Calculated properties

CdS [F4̄3m], fully relaxed (111)[11̄0] shear deformation by r2SCAN -> strain energy (at 21% shear strain) 36.9 meV/atom, strain energy (at 24.5% shear strain) 48.5 meV/atom, strain energy (at 28% shear strain) 61.0 meV/atom, strain energy (at 31.5% shear strain) 74.2 meV/atom, strain energy (at 35% shear strain) 87.5 meV/atom, strain energy (at 36.8% shear strain) 94.0 meV/atom
bare (101̄0) face of beta-Si₃N₄, O atom (bonded to H and C, and to Si of the surface) of intact adsorbed EtOH, areal coverage of 0.76 per square nanometer by PBEsol ΔSCF on r2SCAN+rVV10 geometries (remark: not checked against measurements; a bond of the surface opens) -> core-level O 1s binding-energy shift (relative to O bonded to H and C in gaseous EtOH) 2.87 eV
zinc-blende GaAs [F-43m], S on As's site next to interstitial H, charge +1, spin 1/2, about C3v symmetry, nucleus: As with 4 Ga at 2.44 to 2.45 Å, 8.52 Å from the atom with the most spin, mean of 3 alike by DD-PBE0 on HSE06 geometries (remark: this charge is never the stable one) -> net spin on the atom (in its Voronoi cell) 0.014 electrons
TiSi₂ [Cmcm], freestanding nanowire (growth direction [100], diameter 1.36 nm), Ti₁₂Si₂₄ per period, 36 atoms in total by PBEsol on rescaled r2SCAN geometries (remark: functionals differ widely on its moments; its moments gain little, and may vanish with more k-points) -> density of states at the Fermi level 0.691 states/(eV atom)
ZnInGaO4 [R3m], K on In's site by HSE06 (remark: the host's gap may be too narrow) -> transition level above valence band (0/-1) 0.76 eV, transition level below conduction band (0/-1) 2.29 eV
MoO₂Cl₂ + GeH₄ → MoH(O)₂Cl + GeH₃Cl ligand-exchange transition state in the gas phase, on the singlet potential energy surface by ωB97X-D3(BJ) -> Mo-Cl distance (breaking bond) 2.48 Å, Mo-Cl Mayer bond order (breaking bond) 0.62, Ge-H distance (breaking bond) 1.81 Å, Ge-H Mayer bond order (breaking bond) 0.36, Mo-H distance (forming bond) 1.78 Å, Mo-H Mayer bond order (forming bond) 0.53
heavily tin-doped BP (F-43m, 1.3×10²¹ dopant atoms/cm³ on 3.12% of the boron sites), non-SOC calculation, ordered array of neutral impurities, host at its undoped r2SCAN lattice constants by r2SCAN (remark: not checked against measurements) -> Fermi level above the conduction band edge 0.277 eV
amorphous indium gallium oxide with an atomic In:Ga ratio of 1:1, Ga atom (bonded to 4 O; 3.59 Å from the defect) at an O vacancy with one H 2.5 Å away (charge -1; as H on metal; the missing O was bonded to 3 In; the metals nearest to the vacant site are In at 1.6 Å, In at 1.9 Å, In at 2.2 Å, Ga at 3.2 Å and In at 3.5 Å) by r2SCAN (remark: such values missed their lab check; a learned potential made the glass; metals trap two of the electrons, and in HSE06 such forms are almost never as stable as charge +1) -> quadrupole coupling C_Q of ⁷¹Ga -14.1 MHz, field-gradient asymmetry η 0.47
ZnMgO₂ [Pmc2₁], Na substituting for Mg, alloy with an ordered atomic arrangement by HSE06 (remark: the host's gap may be too narrow; not checked against measurements) -> transition level above valence band (+1/0) 0.17 eV, transition level below conduction band (+1/0) 3.70 eV, transition level above valence band (0/-1) 0.70 eV, transition level below conduction band (0/-1) 3.17 eV
amorphous oxide with a metal composition of In:Ga:Zn = 5:1:6, In atom (with a share of the trapped electrons; neighbours O at 2.14, 2.19, 2.23 and 2.35 Å; nearest metal Zn at 2.53 Å; 2.51 Å from the defect) at interstitial H (charge -1; as a hydroxyl; nearest metals Zn at 2.3 Å, Zn at 2.4 Å, Zn at 2.5 Å, In at 2.5 Å and Zn at 2.8 Å) by r2SCAN ΔSCF (remark: not checked against measurements; a learned potential made the glass; it may ionize in a larger cell; metals trap two of the electrons, and in HSE06 such forms are almost never as stable as charge +1; without the cell's charged background, about 0.2 eV higher per unit of positive charge) -> core-level In 3d binding-energy shift (relative to its element's mean in the defect-free film) -0.40 eV
NbN [Fm3̄m], fully relaxed (111)[1̄1̄2] shear deformation by r2SCAN (remark: in r2SCAN the structure is unstable, or nearly so, even before it's strained) -> true shear stress (at 35% shear strain) 23.3 GPa
clean (2×2)-reconstructed InN(0001) with indium adatoms, reaction B(C2H5)3(g) → B(C2H5)2* + C2H5* (dissociative adsorption; B(C2H5)2 goes to the In adatom and C2H5 to the In rest atom) at an adatom and the nearest rest atom (bare In and bare In), slab model with a 1.30 nm² lateral cell by rev-vdW-DF2//r2SCAN+rVV10 (remark: r2SCAN+rVV10 missed its lab check on barriers; its electronic state is in doubt; the path was followed in a higher electronic state; the surface has already gained unpaired spins) -> activation barrier (from the adsorbed state) 1.15 eV, overall barrier (largest rise from any state to a later one) 1.15 eV
hydroxylated monoclinic ZrO2(001), with 7.5 bridging OH per nm², reaction O-H* + Ta(NtBu)(NEt2)3 → O-Ta(NtBu)(NEt2)2* + HNEt2 (first ligand exchange), 1.07 nm² cell by r2SCAN+rVV10 (remark: crowded by its periodic images) -> Bader charge of the reacting H atom at the transition state 0.61 e, Bader charge of the reacting Ta atom at the transition state 2.54 e, Bader charge of the reacting N atom at the transition state -1.23 e
3R-like WSi₂N₄ homobilayer with the stacking sequence AbBcBbA BcCaCcB, under -2% biaxial strain, stacking listed bottom to top, anions in uppercase by rev-vdW-DF2 with spin-orbit coupling (remark: not checked against measurements) -> valence band maximum relative to the vacuum above (at K) -5.418 eV, share of the valence band maximum on layer 1 from the bottom 100 %, share of the valence band maximum on layer 2 from the bottom 0.00 %, conduction band minimum relative to the vacuum above (at M) -3.134 eV, share of the conduction band minimum on layer 1 from the bottom 4 %, share of the conduction band minimum on layer 2 from the bottom 96 %
Al₃InAs₄ [P4̄3m], Sr substituting for Al, ordered alloy, chemical potentials referenced to the elemental phases by HSE06 (remark: not checked against measurements) -> formation energy with Fermi level in mid gap 0.87 eV, most stable charge with Fermi level in mid gap -1 e, formation energy with Fermi level at valence band top (charge 0) 1.49 eV, formation energy with Fermi level at valence band top (charge -1) 1.95 eV
Si3≡Si• dangling bond near the HfSiO₄/Si(001) interface, 0.5 Å into the Si from interface 2, the lower (001) face of Si against HfSiO4, total charge -1, reaction: Si-H + H in a bond of the channel → bare Si + H2 by r2SCAN (remark: one path at one site in one model; the bonds that change differ from those named; the same calculation in HSE06 missed its lab check) -> energy of the initial state relative to the neutral dangling bond alone, H2 in the gas and an electron at the conduction edge of Si -0.25 eV, energy of the transition state relative to the neutral dangling bond alone, H2 in the gas and an electron at the conduction edge of Si 0.96 eV, energy of the final state relative to the neutral dangling bond alone, H2 in the gas and an electron at the conduction edge of Si 0.03 eV
AlSb [F4̄3m], Mn interstitial defect by HSE06 -> distance from the Mn atom to its nearest neighbour, Al (charge +1) 2.61 Å
amorphous Ga-Zn oxide (Ga:Zn = 1:5), O atom (bonded to 3 Zn at 1.84 to 1.92 Å), defect-free, quenched sample 4 by r2SCAN with semicore states (remark: such values missed their lab check; a learned potential made the glass) -> quadrupole coupling C_Q of ¹⁷O 3.20 MHz
reaction Zr(CH3)2Cp2* → Zr(CH3)Cp2* + CH3* on Si-terminated ZrSi2(021) (axes c < a < b) by rev-vdW-DF2 (remark: this method puts whole depositions too far uphill) -> reaction energy (each species adsorbed separately) -1.23 eV
SiO₂(101) (α-cristobalite, OSiMe3: 2.4 nm⁻², OH: 2.4 nm⁻²), surface C atom (bonded to 3 H, and to S of the adsorbate; 0.8 Å below the adsorbate-free surface's top heavy atom) beside reacted SO2 (turned into CH3O2S (with CH3 from the slab, on Si)), areal coverage of 0.61 per square nanometer by r2SCAN+rVV10 (remark: one of several forms of this termination; other products may be lower) -> bond length C-H 1.09 Å, bond length C-S (to the adsorbate) 1.80 Å
amorphous SnO2, reaction Sn-O + H2 → Sn-H + H-O of one molecule with one Sn-O bond, at one 2.05 Å bond picked for a low transition state, with the attacked Sn bonded to 5 O, and the leaving O to 3 Sn at angles of 102° and 131° to the bond by rev-vdW-DF2 on r2SCAN+rVV10 geometries (remark: the same calculation in r2SCAN+rVV10 missed its lab check on reaction energies; a learned potential made the glass; other bonds change too; the search is unsure in glasses with a metal; reducing the cations instead may be far more favourable; the attacked bond doesn't fully break) -> reaction energy (from the free gas and the empty glass, negative if favourable) -0.26 eV
(110) surface of germanium with every outermost atom terminated by a single hydrogen atom, etch step (*Ge)(*GeH)2Ge• + NF3(g) → (*Ge)(*GeH)2GeF + NF2(g) (the dangling bond taking F from NF3), simulation box with 1.36 nm² in-plane area by rev-vdW-DF2//r2SCAN+rVV10 (remark: not checked against measurements) -> adsorption energy before reaction (negative if bound) -0.13 eV, reaction energy (from the separated reactants to the separated products) -2.08 eV, reaction energy (from the separated reactants to the adsorbed products, before desorption) -2.20 eV, desorption energy of the gaseous product 0.12 eV
unmodified tantalum (110), ordered monolayer of the phosphonic acid C6H6F9O3P (R-PO(OH)2 → RPO3H* + ½ H2, R = 1H,1H,2H,2H-perfluorohexyl), Γ = 2.61 molecules nm⁻², 1/cell by optB88-vdW on rev-vdW-DF2 geometries (remark: not checked against measurements; noisy by about 0.05 eV) -> work function of the uncoated surface 4.99 eV
(0001)-cut slab of B4 (wurtzite, P63mc) AlN with 7 cationic layers and vacuum on both sides, 2×2 surface cell, positive face with 3 OH⁻ added, negative face with 3 H⁺ added, 1 Sc replacing Al per 33 Å² cell, located in the negative face's outermost cation layer by r2SCAN+rVV10 (remark: not checked against measurements; sensitive to the arrangement of H; the k-mesh can miss a band edge) -> ionisation energy (polarization's positive face) 5.37 eV, ionisation energy (polarization's negative face) 3.60 eV, electron affinity (polarization's positive face) 2.55 eV, electron affinity (polarization's negative face) 0.78 eV, computed band gap (counting any surface states) 2.82 eV
the gas-phase protolysis MoOCl2F2 + HF → MoOClF3 + HCl by transition-state theory with Eckart tunneling on CCSD(T)//ωB97X-D3(BJ) (remark: the same calculation in ωB97M-V missed its lab check on rates; its basis overbinds saddles with such heavy atoms, so the barrier is probably too low) -> log10 of the rate constant in cm³ molecule⁻¹ s⁻¹ (100 °C, high-pressure limit) -17.3, log10 of the rate constant in cm³ molecule⁻¹ s⁻¹ (200 °C, high-pressure limit) -16.5, log10 of the rate constant in cm³ molecule⁻¹ s⁻¹ (300 °C, high-pressure limit) -15.9, log10 of the rate constant in cm³ molecule⁻¹ s⁻¹ (400 °C, high-pressure limit) -15.4
the gas-phase oxidative addition Ru(C6H6) + CH4 → RuH(C6H6)(CH3) by ωB97X-D3(BJ) -> C-H distance (reacting bond in the second reactant) 1.10 Å, C-H Mayer bond order (reacting bond in the second reactant) 1.00, Hirshfeld charge on the C in the second reactant -0.17 e
Al(C2H5)2(dmap) adsorbed on Al-terminated Ni2Al3(10-11), dmap: 1-dimethylamino-2-propoxide by detailed balance with unit sticking on r2SCAN+rVV10//rev-vdW-DF2 (remark: the same calculation in rev-vdW-DF2 missed its lab check on binding energies) -> log10 of the desorption rate constant in s⁻¹ (200 °C) -2.8, log10 of the desorption rate constant in s⁻¹ (300 °C) 0.9, log10 of the desorption rate constant in s⁻¹ (400 °C) 3.5
amorphous gallium zinc oxide with an atomic Ga:Zn ratio of 2:1, 12 O atoms (those within 4 Å of the defect) at interstitial H (charge -1; as H on metal; nearest metals Ga at 1.7 Å, Ga at 1.8 Å, Zn at 2.7 Å, Zn at 3.0 Å and Ga at 3.1 Å) by r2SCAN (remark: not checked against measurements; a learned potential made the glass; usually not the lowest form at this charge; without the cell's charged background, about 0.2 eV higher per unit of positive charge) -> mean initial-state O 1s binding-energy shift (relative to the same atoms without the defect) -0.33 eV
Mo substituting for Si at the (211) twin boundary in C11b WSi₂, solute concentration at the boundary of 1 atom/0.85 nm² by PBEsol (remark: not checked against measurements) -> Rice-Wang change in the work of separation per solute atom (negative if embrittling) (solute at its most stable site on either fracture surface) 0.15 eV
CH3CCH3 adsorbed on Al/Cu-terminated η2-CuAl(001) (axes b < c < a) by optB88-vdW//rev-vdW-DF2 (remark: the same calculation in rev-vdW-DF2 missed its lab check) -> formation energy (against CH4(g) and H2(g)) 1.94 eV
amorphous gallium zinc oxide with an atomic Ga:Zn ratio of 5:1, O atom (bonded to 4 Ga; 3.58 Å from the defect) at interstitial H (charge -1; as a hydroxyl; nearest metals Ga at 2.4 Å, Ga at 2.5 Å, Ga at 2.8 Å, Ga at 3.0 Å and Ga at 3.2 Å) by r2SCAN (remark: not checked against measurements; a learned potential made the glass; metals trap two of the electrons; includes a lasting rearrangement of the glass; without the cell's charged background, about 0.2 eV higher per unit of positive charge; with the core hole its sign may differ) -> initial-state O 1s binding-energy shift (relative to its element's mean in the defect-free film) 0.10 eV, initial-state O 1s binding-energy shift (relative to the same atom without the defect) 0.14 eV
AuAl2 [Fm-3m], dissolved Ti, rich limits set by the pure elements or spontaneous vacancies, ignoring other compounds by RPBE on r2SCAN geometries (remark: the same calculation in r2SCAN missed its lab check) -> equilibrium activation energy of diffusion by Al vacancies, from its most stable site (Au-rich) 1.74 eV, equilibrium activation energy of diffusion by Al vacancies, from its most stable site (Al-rich) 2.37 eV